First-principles data

With MS2, we obtain for cubic TaN a DOS near EF (about ±0.2 eV) of 0.404 states/eV per atom, a VRH shear modulus G of 116.4 GPa, an E_VRH of 315.2 GPa, a stiffness matrix element C11 of 771.5 GPa, a stiffness matrix element C12 of 154.0 GPa and a stiffness matrix element C44 of 52.10 GPa. In experiments on TaN (hexagonal), the Young's modulus is 590 GPa. With MACE-MPA-0+D3(BJ) (machine-learned potential), we obtain for BN [F-43m] (+2.4% uniaxial strain along [110]) a lowest ω_opt(Γ) (< 0 if imaginary) of 940.0 1/cm. With PBEsol, we obtain for Zr2SiGe [Pmmm] (on the lattice of Ti2SiGe) a mean NN distance of 2.614 Å and an average nearest-neighbor distance at the 12-coordinate Zr site of 2.774 Å. Calculations on Ba2TiSnO6 [Fm-3m] (under 6 GPa) with LDA yield a mean atomic volume of 12.7 Å^3/atom. With PBE, we obtain for In4Sn [C2/m] (-0.75% equibiaxial strain in (001)) (remark: doubtful) an energy relative to the unstrained structure of 1.235 meV/atom. Calculations on Ge4SnC3 [P3m1] with GFN1-xTB (tight binding) (remark: without LO-TO splitting) yield a highest phonon wavenumber at q = 0 (without LO–TO splitting) of 864 1/cm. Calculations on Na2SeO [P-6m2] (under 5 GPa) with PET-MAD-S 1.6 (machine-learned potential) yield a mean atomic volume of 16.5 Å^3/atom. With PBEsol, we obtain for ZrTiSi4 [F222] (under uniaxial strain of +3% in the [001] direction) a mean atomic volume of 15.4 Å^3/atom. With PBE, we obtain for wurtzite CdTe [P63mc] (-3% biaxial strain in the (0001) plane, other dimensions held) a lowest ω_opt(Γ) (< 0 if imaginary) of 24.28 1/cm. With Stillinger-Weber (force field), we obtain for CdHg2Se3 [P3m1] (remark: without LO-TO splitting) a highest phonon wavenumber at q = 0 (without LO–TO splitting) of 248 1/cm. With vdW-DF-C09, we obtain for CoAu2AgSn4 [P2/m] a DOS near EF (about ±0.2 eV) of 0.579 states/eV per atom and a largest atomic spin magnetic moment of 0.013 μB. Calculations on HfRuSi [F-43m] (at 16 GPa) with PBE yield a DOS near EF (about ±0.2 eV) of 1.223 states/eV per atom and a ⟨vF⟩ of 3.171 10⁵ m/s. With PBEsol, we obtain for Ba2RuNbO6 [P4/mmm] a net magnetization of 0.11 Bohr magnetons per atom. Calculations on LiLa3In4 [I4mm] with SevenNet-0 (machine-learned potential) yield a VRH shear modulus G of 9.48 GPa, an E_VRH of 26.45 GPa, a stiffness matrix element C11 of 55.98 GPa, a stiffness matrix element C12 of 35.90 GPa, a stiffness matrix element C13 of 36.46 GPa and a stiffness matrix element C33 of 48.87 GPa. With PET-OMAD-S (machine-learned potential), we obtain for HfZr3 [P63/mmc] a mean atomic volume of 22.3 Å^3/atom. With PBE, we obtain for Cd4Fe2Se3Te3 [Pm] a theoretical energy gap of 0.00 eV. Calculations on CuGaOSe [R3m] (under 1.5 GPa) with MACE-MPA-0 (machine-learned potential) yield a mean atomic volume of 16.7 Å^3/atom. With PBE, we obtain for CuCo2AlO4 [C2/m] (+1% equibiaxial strain in (001)) a longest Al bond length in the first coordination shell of 1.885 Å and an out-of-plane strain ε⊥ for the (001) orientation of -0.944 %. Calculations on Sn4S7Se [P3m1] (+1.2% biaxial strain in the (0001) plane) with PBE+D3(BJ) yield an out-of-plane strain ε⊥ for the (0001) orientation of -1.156 %. With r2SCAN, we obtain for SiGeP2O [P21] (+1% biaxial strain in the (010) plane) an a-axis lattice constant of 6.031 Å, a b of 5.934 Å, a c-axis lattice parameter of 6.107 Å, a theoretical density of 3.038 g/cm³, a mean NN distance of 1.920 Å and a distance from germanium to the closest atom in its first coordination shell of 1.829 Å. With LDA, we obtain for Pb2ZnN2 [I4/mmm] (under 2.5 GPa) a mean atomic volume of 16.7 Å^3/atom. Calculations on SnGeSiS6 [Cc] (under 1 GPa) with PBE yield an a-axis lattice constant of 12.87 Å, a b of 12.90 Å, a c-axis lattice parameter of 5.912 Å, a theoretical density of 3.098 g/cm³, a mean NN distance of 2.209 Å and a distance from silicon to the closest atom in its first coordination shell of 2.130 Å. With PBEsol, we obtain for Hf2TiVO8 [Pm] (+1.5% equibiaxial strain in (010)) a net magnetization of 0.08 Bohr magnetons per atom. Calculations on magnesite (MgCO3) [R-3c] with PBEsol yield a theoretical energy gap of 4.96 eV.